tetragonal EuCuSeF (P4/nmm)
functional: r2SCAN
Eu c-axis RMS displacement at 298 K: 0.102 Å
√⟨u_⊥c²⟩ of Eu at 298 K: 0.090 Å
Cu c-axis RMS displacement at 298 K: 0.131 Å
√⟨u_⊥c²⟩ of Cu at 298 K: 0.166 Å
Se c-axis RMS displacement at 298 K: 0.109 Å
√⟨u_⊥c²⟩ of Se at 298 K: 0.101 Å

PN2H (P212121)
functional: r2SCAN
rms vibrational amplitude of P in the a direction at 298 K: 0.060 Å
root mean square displacement (RMSD) of P along the crystallographic b axis at 298 K: 0.062 Å
P c-axis RMS displacement at 298 K: 0.061 Å
rms vibrational amplitude of N in the a direction at 298 K: 0.073 Å
root mean square displacement (RMSD) of N along the crystallographic b axis at 298 K: 0.078 Å
N c-axis RMS displacement at 298 K: 0.084 Å

orthorhombic Sr$_{2}$ZnZrS$_{5}$ (Cmc2$_{1}$)
functional: r2SCAN
rms vibrational amplitude of Zr in the a direction at 298 K: 0.093 Å
root mean square displacement (RMSD) of Zr along the crystallographic b axis at 298 K: 0.091 Å
Zr c-axis RMS displacement at 298 K: 0.102 Å
rms vibrational amplitude of S in the a direction at 298 K: 0.089 Å
root mean square displacement (RMSD) of S along the crystallographic b axis at 298 K: 0.096 Å
S c-axis RMS displacement at 298 K: 0.099 Å

rhombohedral CoSnF$_{6}$ (R-3)
functional: r2SCAN+U
Co c-axis RMS displacement at 298 K: 0.091 Å
√⟨u_⊥c²⟩ of Co at 298 K: 0.092 Å
Sn c-axis RMS displacement at 298 K: 0.082 Å
√⟨u_⊥c²⟩ of Sn at 298 K: 0.088 Å
F c-axis RMS displacement at 298 K: 0.124 Å
√⟨u_⊥c²⟩ of F at 298 K: 0.120 Å

rhombohedral ordered Ga$_{0.5}$Al$_{1.5}$O$_{3}$ (R-3)
functional: r2SCAN
Ga c-axis RMS displacement at 298 K: 0.055 Å
√⟨u_⊥c²⟩ of Ga at 298 K: 0.053 Å
Al c-axis RMS displacement at 298 K: 0.056 Å
√⟨u_⊥c²⟩ of Al at 298 K: 0.054 Å
O c-axis RMS displacement at 298 K: 0.061 Å
√⟨u_⊥c²⟩ of O at 298 K: 0.058 Å

triclinic NaTiSi$_{2}$O$_{6}$
functional: r2SCAN+U
rms vibrational amplitude of Na in the a direction at 298 K: 0.114 Å
root mean square displacement (RMSD) of Na along the crystallographic b axis at 298 K: 0.123 Å
Na c-axis RMS displacement at 298 K: 0.129 Å
rms vibrational amplitude of Ti in the a direction at 298 K: 0.065 Å
root mean square displacement (RMSD) of Ti along the crystallographic b axis at 298 K: 0.065 Å
Ti c-axis RMS displacement at 298 K: 0.064 Å

chlorothionite (K$_{2}$Cu(SO$_{4}$)Cl$_{2}$)
functional: r2SCAN
rms vibrational amplitude of K in the a direction at 298 K: 0.141 Å
root mean square displacement (RMSD) of K along the crystallographic b axis at 298 K: 0.154 Å
K c-axis RMS displacement at 298 K: 0.167 Å
rms vibrational amplitude of Cu in the a direction at 298 K: 0.127 Å
root mean square displacement (RMSD) of Cu along the crystallographic b axis at 298 K: 0.205 Å
Cu c-axis RMS displacement at 298 K: 0.126 Å

hexagonal Ba$_{4}$OCl$_{6}$ (P6$_{3}$mc)
functional: r2SCAN+rVV10
Ba c-axis RMS displacement at 298 K: 0.129 Å
√⟨u_⊥c²⟩ of Ba at 298 K: 0.117 Å
O c-axis RMS displacement at 298 K: 0.125 Å
√⟨u_⊥c²⟩ of O at 298 K: 0.111 Å
Cl c-axis RMS displacement at 298 K: 0.152 Å
√⟨u_⊥c²⟩ of Cl at 298 K: 0.139 Å

monoclinic Cr$_{3}$Te$_{4}$ (C2/m)
functional: r2SCAN+rVV10
rms vibrational amplitude of Cr in the a direction at 298 K: 0.094 Å
root mean square displacement (RMSD) of Cr along the crystallographic b axis at 298 K: 0.095 Å
Cr c-axis RMS displacement at 298 K: 0.093 Å
rms vibrational amplitude of Te in the a direction at 298 K: 0.096 Å
root mean square displacement (RMSD) of Te along the crystallographic b axis at 298 K: 0.091 Å
Te c-axis RMS displacement at 298 K: 0.089 Å

orthorhombic InCrO$_{3}$ (Pnma)
functional: r2SCAN+U
rms vibrational amplitude of O in the a direction at 298 K: 0.073 Å
root mean square displacement (RMSD) of O along the crystallographic b axis at 298 K: 0.082 Å
O c-axis RMS displacement at 298 K: 0.074 Å

orthorhombic Cs$_{2}$Pd$_{3}$S$_{4}$ (Fmmm)
functional: r2SCAN+rVV10
rms vibrational amplitude of S in the a direction at 298 K: 0.122 Å
root mean square displacement (RMSD) of S along the crystallographic b axis at 298 K: 0.114 Å
S c-axis RMS displacement at 298 K: 0.130 Å

orthorhombic GaRhSe$_{3}$ (Pnma)
functional: r2SCAN+rVV10
rms vibrational amplitude of Se in the a direction at 298 K: 0.097 Å
root mean square displacement (RMSD) of Se along the crystallographic b axis at 298 K: 0.087 Å
Se c-axis RMS displacement at 298 K: 0.100 Å

harmunite (CaFe$_{2}$O$_{4}$)
functional: r2SCAN+U
rms vibrational amplitude of Ca in the a direction at 298 K: 0.072 Å
root mean square displacement (RMSD) of Ca along the crystallographic b axis at 298 K: 0.064 Å
Ca c-axis RMS displacement at 298 K: 0.075 Å
rms vibrational amplitude of Fe in the a direction at 298 K: 0.065 Å
root mean square displacement (RMSD) of Fe along the crystallographic b axis at 298 K: 0.063 Å
Fe c-axis RMS displacement at 298 K: 0.062 Å

orthorhombic K$_{2}$MnS$_{2}$ (Ibam)
functional: r2SCAN+rVV10
rms vibrational amplitude of K in the a direction at 298 K: 0.153 Å
root mean square displacement (RMSD) of K along the crystallographic b axis at 298 K: 0.149 Å
K c-axis RMS displacement at 298 K: 0.141 Å
rms vibrational amplitude of Mn in the a direction at 298 K: 0.119 Å
root mean square displacement (RMSD) of Mn along the crystallographic b axis at 298 K: 0.126 Å
Mn c-axis RMS displacement at 298 K: 0.108 Å

ZnMnGeO4 (Pnma)
functional: r2SCAN+U
rms vibrational amplitude of Zn in the a direction at 298 K: 0.106 Å
root mean square displacement (RMSD) of Zn along the crystallographic b axis at 298 K: 0.085 Å
Zn c-axis RMS displacement at 298 K: 0.079 Å
rms vibrational amplitude of Mn in the a direction at 298 K: 0.076 Å
root mean square displacement (RMSD) of Mn along the crystallographic b axis at 298 K: 0.086 Å
Mn c-axis RMS displacement at 298 K: 0.085 Å

orthorhombic CsLi$_{2}$BS$_{3}$ (Pnma)
functional: r2SCAN
rms vibrational amplitude of Cs in the a direction at 298 K: 0.191 Å
root mean square displacement (RMSD) of Cs along the crystallographic b axis at 298 K: 0.175 Å
Cs c-axis RMS displacement at 298 K: 0.165 Å
rms vibrational amplitude of Li in the a direction at 298 K: 0.146 Å
root mean square displacement (RMSD) of Li along the crystallographic b axis at 298 K: 0.148 Å
Li c-axis RMS displacement at 298 K: 0.152 Å